DFT results

crystal & system & theory & remark & result \\
\hline
Mo(NMe2)4 adsorbed on Ru(0001), with a quarter layer of O in hcp hollows (2×2) & undissociated, 0.99 molecules/nm² & vdW-DF2 & not checked against measurements; partly dissociated, with a bond stretched by over 18% & electronic adsorption energy ΔE_ads, exothermic negative -1.84 eV \\
Al(CH3)Cl2 adsorbed on W(110) & - & RPBE//rev-vdW-DF2 & the same calculation in rev-vdW-DF2 missed its lab check; some starts fell apart, so it may be short-lived & adsorbate binding energy (negative = attractive) -1.34 eV; formation energy (reference phases: Al(s), CH4(g), HCl(g), H2(g)) -2.76 eV \\
NH3 on dimer-reconstructed diamond(100) (2×1) with a single H on each dimer atom & undissociated, 0.99 molecules/nm² & CCSD(T)-corrected RPA+rSE//r2SCAN+rVV10 & not checked against measurements & electronic adsorption energy ΔE_ads, exothermic negative -0.12 eV \\
Zn(C2H5)(dmap) adsorbed on Ni(111) & dmap: 1-dimethylamino-2-propoxide & rev-vdW-DF2 & this method missed its lab check & adsorbate binding energy (negative = attractive) -2.31 eV; formation energy referenced to solid Zn and gas-phase CH4, H2O, NH3 and H2 4.09 eV \\
Ru(acac)3 adsorbed on hydroxylated monoclinic ZrO2(-111), with 4.5 bridging OH per nm² & undissociated, 0.56 molecules/nm² & r2SCAN+rVV10 & not checked against measurements; partly dissociated, with a bond stretched by over 18%; a bond of the surface opens & electronic adsorption energy ΔE_ads, exothermic negative -1.92 eV \\
GaCl3 adsorbed on Ir(111), with a quarter layer of O in fcc hollows (2×2) & coverage 0.98 per nm², intact & rev-vdW-DF2 & not checked against measurements; counts from the monomer, though the vapour can be largely dimers; at best metastable, as a reacted form is lower in r2SCAN+rVV10 & electronic adsorption energy ΔE_ads, exothermic negative -1.55 eV \\
Si2H6 adsorbed on amorphous InGaZnO4 with 6.9 OH per nm² & coverage 0.86 per nm², intact & ωB97M-V//r2SCAN+rVV10 & not checked against measurements; one small patch, and a learned potential made the glass; the surface is metastable, as it has a lower form; at best metastable, as a reacted form is lower in r2SCAN+rVV10 & electronic adsorption energy ΔE_ads, exothermic negative -0.57 eV \\
atomic H adsorbed on bare anatase TiO2(001) & coverage 0.78 per nm² & HSE06-D3//r2SCAN+rVV10 & not checked against measurements; the program warned about an electronic state; a self-trapped state could be lower; the gap nearly closes, so it's sensitive to the cell and method; the real surface's reconstruction is left out & electronic adsorption energy ΔE_ads, exothermic negative -2.62 eV; binding energy relative to ½ H2 (negative = more stable than ½ H2) -0.36 eV \\
CF2/Cl/Si0.5Ge0.5(100)-(2×1) with 1 ML Cl, i.e. one Cl per surface dimer atom & undissociated, 0.82 molecules/nm² & HSE06-D3//r2SCAN+rVV10 & not checked against measurements; one random arrangement of the alloy; at best metastable, as a reacted form is lower in r2SCAN+rVV10 & electronic adsorption energy ΔE_ads, exothermic negative -0.10 eV \\
benzaldehyde adsorbed on α-cristobalite SiO2(101) with 2.4 OSiMe3 and 2.4 OH per nm² & undissociated, 0.61 molecules/nm² & rev-vdW-DF2//r2SCAN+rVV10 & not checked against measurements; distant slab atoms move, so it may depend on the cell's size; one of several forms of this termination; at best metastable, as a reacted form is lower in r2SCAN+rVV10 & electronic adsorption energy ΔE_ads, exothermic negative -0.74 eV \\
surface-bound MoOCl4 on silicon-terminated Mo3Si(110) & - & rev-vdW-DF2 & this method missed its lab check & adsorbate binding energy (negative = attractive) -3.48 eV; formation energy (reference phases: Mo(s), HCl(g), H2O(g), H2(g)) -4.28 eV \\
MoO2Cl2(ads) on B-precovered Mo(110) with an B areal density of 23.2 × 10^14 cm⁻² & A = 1.12 nm² & optB88-vdW//rev-vdW-DF2 & the same calculation in rev-vdW-DF2 missed its lab check on clean surfaces & adsorbate binding energy (negative = attractive) -1.92 eV \\
CF3COOH on TiN(111) with θ(O) = 1 ML in the next N lattice positions and θ(H) = 1/3 ML on top of the O & undissociated, 1.08 molecules/nm² & vdW-DF2 & not checked against measurements; an idealized termination & electronic adsorption energy ΔE_ads, exothermic negative -0.87 eV \\
surface-bound AlH2I on aluminum-terminated Al3Ti(110) & - & optB88-vdW//rev-vdW-DF2 & the same calculation in rev-vdW-DF2 missed its lab check & adsorbate binding energy (negative = attractive) -1.99 eV; reaction energy of formation from solid aluminum, gaseous HI and gaseous H2 -2.24 eV \\
ZnMe2 adsorbed on bare Ge(100), with buckled dimers (p(2×2)) & undissociated, 0.78 molecules/nm² & RPBE-D3//r2SCAN+rVV10 & the same calculation in r2SCAN+rVV10 missed its lab check; at best metastable, as a reacted form is lower in r2SCAN+rVV10 & electronic adsorption energy ΔE_ads, exothermic negative -0.58 eV \\
NH3 adsorbed on H-terminated 4H-SiC(0001), with one H on each top Si atom & undissociated, 1.02 molecules/nm² & RPA@PBEsol//r2SCAN+rVV10 & not checked against measurements & electronic adsorption energy ΔE_ads, exothermic negative -0.06 eV \\